crystal & symmetry & case & method & phonon frequency below which 50% of the heat is carried for a grain size of 100 nm [cm⁻¹] & phonon frequency below which 90% of the heat is carried for a grain size of 100 nm [cm⁻¹] \\
\hline
gold difluoride & Immm & T/K = 300 & r2SCAN+rVV10 & 59 & 152 \\
lithium orthotantalate & C2/m & T/K = 300 & r2SCAN & 106 & 289 \\
BaK$_2$O$_7$Ta$_2$ & I4/mmm & T/K = 300 & r2SCAN & 108 & 345 \\
ZnWN2 & P63/mmc & at 300 K & r2SCAN & 150 & 236 \\
strontium chlorapatite (Sr$_5$(PO$_4$)$_3$Cl) & - & T/K = 300 & r2SCAN & 45 & 158 \\
CSeY$_2$ & R3m & T/K = 300 & r2SCAN & 110 & 184 \\
half-Heusler TiCoAs & F-43m & at 300 K & r2SCAN & 151 & 239 \\
Hf$_4$MnO$_{24}$P$_6$ & R$\bar{3}$ & T/K = 300 & r2SCAN+U & 56 & 176 \\
AlAs$_2$Na$_3$ & Ibam & T/K = 300 & r2SCAN & 58 & 278 \\
Al$_2$O$_7$Si$_2$ & C2/c & T/K = 300 & r2SCAN & 136 & 378 \\
CdBeSe2 & Cm & at 300 K & r2SCAN & 51 & 139 \\
CrF$_6$Mo & R$\bar{3}$ & T/K = 300 & r2SCAN+U & 81 & 226 \\
LaMg$_2$N$_4$V & Pmn2$_1$ & T/K = 600 & r2SCAN & 66 & 296 \\
BaMn(AsO4)2 & C2/m & at 300 K & r2SCAN+U & 140 & 390 \\
sodium aurate & Cmcm & T/K = 300 & r2SCAN & 85 & 247 \\
pyrochlore samarium stannate & - & T/K = 300 & r2SCAN & 68 & 237 \\
CdMg$_5$O$_6$ & C2/m & T/K = 600 & r2SCAN & 115 & 377 \\
KMgSb & P4/nmm & T/K = 600 & r2SCAN+rVV10 & 57 & 115 \\
NaGe3P3 & Pmc21 & at 300 K & r2SCAN & 70 & 146 \\
half-Heusler PdSbSc & F$\bar{4}$3m & T/K = 300 & r2SCAN & 81 & 150 \\
β-boron suboxide & - & T/K = 600 & r2SCAN & 255 & 573 \\
Bi$_2$HfMgNi$_2$ & I$\bar{4}$2d & T/K = 300 & r2SCAN & 59 & 109 \\
CaSnS2 & P21/m & at 300 K & r2SCAN+rVV10 & 106 & 216 \\
magnesium telluride & P4$_2$/mnm & T/K = 300 & r2SCAN+rVV10 & 46 & 91 \\